DFT results

* beta-Si₃N₄ [P6₃/m, hexagonal], Ge_Si–V_N complex, N sublattice position coordinated by 3 Si atoms, mean separation 1.74 Å, total spin magnetization 0 μB (charge state -1), 1 μB (charge state -2), metastable state of the -1 defect: HISS (remark: from an extrapolated curve; such barriers missed their lab check, and real ones can be far lower) classical activation energy for electron capture at charge -1, from the CC diagram 0.03 eV